compound & space group & system & theory & work function [eV] \\
\hline
hexagonal Ta$_{5}$N$_{6}$(11$\bar{2}$0) surface & #193 & - & r²SCAN & 3.84 \\
NdCo2Ge2 & I4/mmm & (103) surface & r²SCAN & 4.11 \\
tetragonal GaPd$_{2}$LaSi(1 1 2) surface & #129 & - & r²SCAN & 3.80 \\
tetragonal GaHf$_{2}$(3 3 2) surface & #140 & - & r²SCAN & 4.20 \\
rhombohedral GaFe$_{6}$(11$\bar{2}$3) surface & #166 & - & r²SCAN & 4.27 \\
tetragonal MoTa$_{5}$(1 0 3) surface & #123 & - & r²SCAN & 4.81 \\
CoIr3 & I4/mmm & (110) surface & r²SCAN & 4.83 \\
rhombohedral Al$_{3}$ZnZr$_{2}$(11$\bar{2}$0) surface & #166 & - & r²SCAN & 4.19 \\
tetragonal Bi$_{4}$PtPd$_{15}$(1 1 5) surface & #123 & - & r²SCAN & 4.65 \\
orthorhombic Fe$_{4}$LuGe$_{2}$(0 1 0) surface & #58 & - & r²SCAN & 3.62 \\
monoclinic InNb$_{5}$(2 0 1) surface & #12 & - & r²SCAN & 3.55 \\
monoclinic Zr$_{4}$YN$_{4}$(3 1 $\bar{2}$) surface & #12 & - & r2SCAN+rVV10 & 2.67 \\
Sc6Ga2O & Fm-3m & (111) surface & r2SCAN+rVV10 & 3.85 \\
rhombohedral Ga$_{3}$Ni$_{4}$Mn(11$\bar{2}$0) surface & #166 & - & r²SCAN & 4.77 \\
TiNbOs & Cmcm & (151) surface & r²SCAN & 4.16 \\
tetragonal Tl$_{8}$Ba(0 0 1) surface & #139 & - & r2SCAN+rVV10 & 3.48 \\
MgZnGa & C2/m & (31-1) surface & r²SCAN & 3.98 \\
Ca2Pt4Zn3 & Cmce & (150) surface & r²SCAN & 3.76 \\
tetragonal Ga$_{2}$ZrMg(1 1 1) surface & #123 & - & r²SCAN & 4.21 \\
tetragonal Nb$_{5}$Ge$_{3}$(1 1 2) surface & - & - & r²SCAN & 3.77 \\
TiMoTc & Cmcm & (131) surface & r2SCAN+rVV10 & 4.62 \\
tetragonal Pd$_{2}$TmLi$_{2}$(0 0 1) surface & #139 & - & r²SCAN & 2.70 \\
hexagonal Zr$_{5}$CSb$_{3}$(0001) surface & #193 & - & r²SCAN & 3.26 \\
rhombohedral Pd$_{4}$La$_{3}$(3$\bar{2}$$\bar{1}$2) surface & #148 & - & GGA-PBEsol & 3.09 \\
orthorhombic AlRhSc(0 1 0) surface & #62 & - & r²SCAN & 4.03 \\
AlGeO2 & R-3m & (0001) surface & r²SCAN & 4.49 \\
monoclinic Bi$_{2}$Au$_{2}$Ba(1 1 1) surface & #11 & - & r2SCAN+rVV10 & 3.97 \\
Ni3Ga & Pm-3m & (111) surface & r²SCAN & 4.81 \\
monoclinic Cu$_{3}$Pd$_{4}$(2 0 $\bar{3}$) surface & #12 & - & r²SCAN & 4.97 \\
orthorhombic Rh$_{6}$HfY$_{5}$(1 0 0) surface & #71 & - & r²SCAN & 3.63 \\
orthorhombic NiLa$_{2}$(0 1 1) surface & #62 & ISPIN = 1 & r²SCAN & 2.61 \\
YTi2Ir2 & I4/mmm & (001) surface & r²SCAN & 3.36 \\